Calculated properties

formula  system  method  remark  result
tetragonal (P42/nmc) Hf0.5Zr0.5O2 with Gd on 6.25% of the cation sites and compensating vacancies on 1.56% of the O sites  clamped to the polar phase's (111) plane at 0% biaxial strain, in its own lowest orientation, one quasi-random Hf15Zr15Gd2O63 cell  r2SCAN+rVV10  the tetragonal cell is distorted, and is tetragonal only on average  mean Bader charge of Gd 2.23 e; mean Bader charge of Hf 2.73 e; mean Bader charge of Zr 2.70 e; mean Bader charge of O -1.36 e
ZrO2 in the monoclinic P21/c phase with cation-site fractions of 6.25% Gd and 3.12% Ce and a compensating O-site vacancy fraction of 1.56%  fully relaxed, single Zr29Gd2CeO63 SQS  r2SCAN+rVV10  -  mean Bader charge of Gd 2.20 e; mean Bader charge of Zr 2.68 e; mean Bader charge of Ce 2.38 e; mean Bader charge of O -1.34 e
(Gd, F)-codoped ZrO2 in the antipolar Pbca structure (3.12% cation and 1.56% anion substitution, respectively)  fully relaxed, single Zr31GdO63F SQS  r2SCAN+rVV10  -  mean Bader charge of Gd 2.22 e; mean Bader charge of Zr 2.69 e; mean Bader charge of O -1.35 e; mean Bader charge of F -0.82 e
vacancy-compensated Gd-doped Pca2₁ HfO2, Gd on 6.25% of cation sites and vacancies on 1.56% of O sites  (001) film, equibiaxial strain -1%, one SQS realization, cell contents Hf30Gd2O63  r2SCAN+rVV10  -  mean Bader charge of Gd 2.19 e; mean Bader charge of Hf 2.72 e; mean Bader charge of O -1.37 e
non-polar orthorhombic (Pbcn) HfO2 with Gd on 3.12% of the cation sites and Ta on 3.12% of the cation sites  stress-free, one quasi-random Hf30GdTaO64 cell  r2SCAN+rVV10  -  mean Bader charge of Gd 2.23 e; mean Bader charge of Hf 2.74 e; mean Bader charge of Ta 3.05 e; mean Bader charge of O -1.37 e
antipolar orthorhombic (Pbca) Hf0.5Zr0.5O2 with Gd on 6.25% of the cation sites and Ta on 6.25% of the cation sites  stress-free, one quasi-random Hf14Zr14Gd2Ta2O64 cell  r2SCAN+rVV10  -  mean Bader charge of Gd 2.21 e; mean Bader charge of Hf 2.73 e; mean Bader charge of Zr 2.69 e; mean Bader charge of Ta 3.04 e; mean Bader charge of O -1.35 e
gadolinium- and fluorine-doped Hf0.5Zr0.5O2 in the nonpolar Pbcn o-phase (3.12% of cation sites and 1.56% of anion sites, respectively)  fully relaxed, single Zr16Hf15GdO63F SQS  r2SCAN+rVV10  -  mean Bader charge of Gd 2.25 e; mean Bader charge of Hf 2.74 e; mean Bader charge of Zr 2.70 e; mean Bader charge of O -1.36 e; mean Bader charge of F -0.82 e
Gd–Ti co-doped polar o-phase HfO2 (Pca2_1) with Gd on 12.5% and Ti on 6.25% of cation sites, compensated by vacancies on 3.12% of O sites  fully relaxed, single Hf26Gd4Ti2O62 SQS  r2SCAN+rVV10  the polar phase is strongly distorted  mean Bader charge of Gd 2.21 e; mean Bader charge of Hf 2.72 e; mean Bader charge of Ti 2.33 e; mean Bader charge of O -1.36 e
gadolinium and tantalum co-doped tetragonal-phase ZrO2 (P42/nmc), at 6.25% and 6.25% of cation sites, respectively  fully relaxed, single Zr28Gd2Ta2O64 SQS  r2SCAN+rVV10  -  mean Bader charge of Gd 2.22 e; mean Bader charge of Zr 2.70 e; mean Bader charge of Ta 3.00 e; mean Bader charge of O -1.34 e
monoclinic (P21/c) HfO2 with Gd on 3.12% of the cation sites and F on 1.56% of the anion sites  stress-free, one quasi-random Hf31GdO63F cell  r2SCAN+rVV10  -  mean Bader charge of Gd 2.21 e; mean Bader charge of Hf 2.72 e; mean Bader charge of O -1.36 e; mean Bader charge of F -0.80 e
antipolar orthorhombic HfO2 (space group Pbca) in which gadolinium and germanium substitute for 12.5% and 6.25% of the cations, respectively, and 3.12% of the oxygen sites are left empty to compensate  fully relaxed, single Hf26Gd4Ge2O62 SQS  r2SCAN+rVV10  a more distorted form of the stress-free antipolar phase is lower  mean Bader charge of Gd 2.21 e; mean Bader charge of Hf 2.72 e; mean Bader charge of Ge 2.48 e; mean Bader charge of O -1.36 e
vacancy-compensated Gd-doped Pca2₁ Hf0.5Zr0.5O2, Gd on 12.5% of cation sites and vacancies on 3.12% of O sites  (001) film, equibiaxial strain 0%, one SQS realization, cell contents Hf14Zr14Gd4O62  r2SCAN+rVV10  -  mean Bader charge of Gd 2.21 e; mean Bader charge of Hf 2.72 e; mean Bader charge of Zr 2.68 e; mean Bader charge of O -1.36 e